DFT results

Q: What does r2SCAN+rVV10//rev-vdW-DF2 give for the reaction Me-amd* + O* → CH3NC(CH3)NCH2* + OH* on Ir(111) (Me-amd: N,N'-dimethylacetamidinate) (remark: not checked against measurements)?
A: The reaction energy with each species adsorbed separately is -0.15 eV.

Task: estimate the DD-r2SCAN result for the vacancy–vacancy complex (VO–VO) in beta-Ga2O3 (O sites: CN = 3 to Ga, d_avg = 1.87 Å, and CN = 3 to Ga, d_avg = 1.87 Å, M = 1 μB (q = +1), 0 μB (q = 0), metastable at q = +1) (remark: one charge is never the lowest (negative U); the host also self-traps holes; such values missed their lab check).
Answer: PL band width W(0 K) for hole capture by the 0 state 0.52 eV

Q: What does r2SCAN+rVV10//rev-vdW-DF2 give for the reaction Mo(C6H6)* → Mo(cyclo[CCHCHCHCHCH])* + H* on Mo/N-terminated β-Mo2N(001) (remark: this method puts whole depositions too far uphill)?
A: The reaction energy with each species adsorbed separately is 0.06 eV.

Task: estimate the scalar-relativistic PBE0 result for a pair of neutral P and La atoms in vacuum (lowest state found, referenced to the free atoms) (remark: not checked against measurements).
Answer: pair potential V(r) at r = 0.6 Å 864.8 eV, pair potential V(r) at r = 0.7 Å 518.6 eV, pair potential V(r) at r = 0.8 Å 330.7 eV, pair potential V(r) at r = 0.9 Å 224.5 eV, pair potential V(r) at r = 1 Å 154.6 eV and pair potential V(r) at r = 1.1 Å 105.3 eV

Q: What does HSE06-D3(BJ)//r2SCAN+rVV10 give for the reaction Si2H6(g) + Cl* → SiH3* + SiH3Cl(g) (exchange with a surface group; the two bonds swap partners) at a surface Si atom on (2×1) phase of Cl-covered Si(001) (periodic surface cell, 2.36 nm²) (remark: not checked against measurements)?
A: The adsorption energy of the reactant before it reacts (negative values mean binding) is -0.29 eV, the reaction energy from separated reactants to separated products is -0.37 eV and the reaction energy from separated reactants to adsorbed products, before desorption is -0.31 eV.

Q: What does DFT-r2SCAN give for Ti-site Na in amorphous TiN (sample mean, one value per site) (remark: a learned potential made the glass)?
A: The q_Bader(Na) is 0.82 e, the V_B(Na) is 7.0 Å3, the atomic magnetic moment of Na is 0.0 μB and the distance between Na and the closest atom is 2.19 Å.

Q: What does scalar-relativistic r2SCAN give for a pair of neutral Mo and Sb atoms in vacuum (spin treatment: unrestricted, state: lowest found)?
A: The ⟨S**2⟩ at r = 2.4 Å is 4.70.

Task: estimate the r2SCAN ΔSCF on r2SCAN+rVV10 geometries result for a surface O atom (bonded to H and Si, and to Zr of the adsorbate; level with the adsorbate-free surface's top heavy atom) beside the adsorbed product of the step O-Zr(C5H5)(NMe2)2* + H → O-Zr(C5H5)(NMe2)* + HNMe2 (earlier: ZrCp(NMe2)3 binds at O-H and loses NMe2 as HNMe2) on α-cristobalite SiO2(101) surface with 4.9 single silanol groups per nm² (surface concentration Γ = 0.61 nm⁻²) (remark: its lab check passed, but had no case like this; the product may have lower forms).
Answer: initial-state part of BE(O 1s) − BE(substrate O 1s) 1.24 eV

Q: What does PBE0-D3(BJ)/SMD//B3LYP-D4 give for the aqueous cleavage of the Si-F bond of Si(SiH3)3-F (a cluster model of silicon after a halogen's etch) by water (helped by HF) (3 further explicit waters, etchant at 1 mol/L, associative path) (remark: this method missed its lab check)?
A: The Gibbs free energy barrier at 25 °C (largest rise from the reactants or any preceding minimum) is 72.1 kJ mol⁻¹ and the log10 of the Eyring rate constant per bond (s⁻¹) at 25 °C and 1 M etchant is 0.2.

Task: estimate the r2SCAN+rVV10 result for antipolar orthorhombic (Pbca) Hf0.5Zr0.5O2 doped with 6.25 cat.% Ti (in-plane lattice fixed to the polar phase's (111) plane at 0% biaxial strain, most stable orientation of this phase, one Hf15Zr15Ti2O64 special quasirandom structure).
Answer: volume/cation 33.05 Å3 and average in-plane normal stress, (σ_1 + σ_2)/2, tension positive 1.4 GPa

Q: What does r2SCAN+rVV10 give for wurtzite-structure Al0.67Sc0.33N containing 8.33 at.% calcium and 8.33 at.% silicon relative to total cations (0 GPa, Al24Sc16Si4Ca4N48 quasirandom supercell, single configuration)?
A: The ECN(Al) is 3.9, the mean bond length around Al is 1.908 Å, the ECN(Sc) is 3.9, the mean bond length around Sc is 2.079 Å, the ECN(Si) is 3.8 and the mean bond length around Si is 1.788 Å.

Q: What does r2SCAN ΔSCF on r2SCAN+rVV10 geometries give for a surface W atom (bonded to 10 W, and to N of the adsorbate; 0.1 Å above the adsorbate-free surface's top heavy atom; one of 2 alike) beside intact adsorbed N2H4 on bare W(110) (coverage 0.88 per nm²) (remark: its lab check passed, but had no case like this)?
A: The W 4f7/2 XPS peak position on a Fermi-referenced binding-energy scale calibrated with one measured line is 31.25 eV, the W 4f7/2 binding energy shift relative to the substrate peak is -0.14 eV, the initial-state part of BE(W 4f7/2) − BE(substrate W 4f7/2) is 0.03 eV and the final-state contribution to the W 4f7/2 core-level shift relative to the substrate peak is -0.17 eV.

Task: estimate the ωB97M-V//ωB97X-D3(BJ) result for the gas-phase dissociation n-C3F7⁻ → C2F4⁻ + CF3 (parent molecule: heptafluoropropyl radical) (remark: not checked against measurements).
Answer: dissociation energy (T = 0 K) 3.86 eV

Task: estimate the r2SCAN-D4//ωB97X-D3(BJ) result for the gas-phase dissociation BMe2(OiPr) → BMe(OiPr) + CH3 (remark: not checked against measurements).
Answer: BDE at 0 K 4.00 eV

Q: What does DFT (LDA) give for rock salt GaN with In on 41.7% of the cation sites (stress-free, one quasi-random Ga28In20N48 cell) (remark: the same calculation in r2SCAN+rVV10 missed its lab check)?
A: The relative energy with respect to the wurtzite phase is 670.0 meV per formula unit.

Q: What does LC-ωPBE-D3(BJ)/SMD//B3LYP-D4 give for HF/AcOH-induced Si–O scission in Si(OSiH3)2(OH)-OSiH3 (a cluster mimicking SiO2) in aqueous medium (1 M pre-complexed etchant, +3 explicit H2O, associative route) (remark: this method missed its lab check)?
A: The Gibbs free energy barrier at 25 °C (largest rise from the reactants or any preceding minimum) is 55.3 kJ mol⁻¹ and the log10 of the per-bond transition state theory rate in s⁻¹ at 25 °C with 1 M preformed etchant complex is 3.1.

Q: What does DFT-r2SCAN give for a Zn atom (bonded to 4 O; 3.15 Å from the defect) at an O vacancy (charge 0; the missing O was bonded to 1 In and 3 Zn; nearest metals Zn at 1.7 Å, Zn at 1.9 Å, In at 2.2 Å, Zn at 2.4 Å and Zn at 3.1 Å) in a-InZnO (In:Zn = 1:3) (remark: not checked against measurements; a learned potential made the glass; it may ionize in a larger cell; with the core hole its sign may differ)?
A: The Zn 1s BE shift (initial state only) vs. mean Zn BE of the defect-free film is 0.42 eV and the initial-state zinc 1s core-electron binding energy minus that of the same atom without the defect is 0.00 eV.

Q: What does RPBE//rev-vdW-DF2 give for scission of surface-bound CHNH2 into surface-bound NH2 and CH on the Hf/N termination of HfN(100) (remark: not checked against measurements; the program warned about an electronic state)?
A: The reaction energy with each species adsorbed separately is -0.49 eV.

Task: estimate the r2SCAN+rVV10 result for a surface N atom (bonded to 2 H and Ga, and to Mo of the adsorbate; 0.2 Å above the adsorbate-free surface's top heavy atom) beside the adsorbed product of the step N-H* + MoO2Cl2 → N-MoO2Cl* + HCl on GaN(10-10) fully covered with Ga-NH2 and N-H groups (one NH2 per top Ga, one H per top N) (surface concentration Γ = 1.01 nm⁻²) (remark: the product may have lower forms).
Answer: nitrogen–hydrogen bond length 1.02 Å, nitrogen–gallium bond length 1.95 Å and N–Mo(ads) bond length 2.30 Å

Task: estimate the RPBE//rev-vdW-DF2 result for HN(CH3)2(ads) on Si-terminated TiSi2(111), C54 phase (remark: the same calculation in rev-vdW-DF2 missed its lab check).
Answer: adsorption energy E_ads (negative = bound) -0.35 eV and formation energy taking CH4(g), NH3(g) and H2(g) as reference states 1.84 eV

Q: What does DD-PBE0 on HSE06 geometries give for an interstitial Fe atom (Fe_i) in β-Si3N4 (space group P6_3/m) (q = -2, S = 1, approx. Cs point group)?
A: The net unpaired spin on all iron atoms combined is 2.43 electrons, the net unpaired spin on all nitrogen atoms combined is -0.09 electrons and the net unpaired spin on all silicon atoms combined is -0.34 electrons.

Q: What does HSE06-D3(BJ)//r2SCAN+rVV10 give for the reaction O-H* + O-Zr(NMe2)3* → (O)2Zr(NMe2)2* + HNMe2 (later ligand exchange; following O-H* + Zr(NMe2)4 → O-Zr(NMe2)3* + HNMe2; the grafted Zr is bonded to two O of the surface) on hydroxylated monoclinic ZrO2(-111) with 4.5 bridging OH/nm² (periodic surface cell, 1.33 nm²) (remark: not checked against measurements)?
A: The E_rxn to the isolated products, best site sampled is 0.90 eV and the pre-desorption reaction energy (to adsorbed products) is 0.66 eV.

Q: What does RPBE//rev-vdW-DF2 give for the reaction Ta(C2H5)I4* + H* → TaI4* + C2H6* on Al-terminated Al3Ta(110)?
A: The activation barrier from reactants adsorbed at infinite separation is 0.60 eV.

Task: estimate the DFT-HSE06 result for the vacancy–H complex (Va_Si–H_i) in 3C-SiC (3C polytype, charge -1, spin 1, about C3v symmetry, nucleus: H with 1 C at 1.10 Å, part of the defect, 2.5 Å from the atom with the most spin).
Answer: ¹H isotropic hyperfine coupling constant 0.33 MHz, ¹H anisotropic hyperfine constant b (A∥ = a + 2b) 0.47 MHz, Voronoi atomic spin population ρ 0.035 electrons and integrated p spin density inside the atomic PAW sphere -0.001 electrons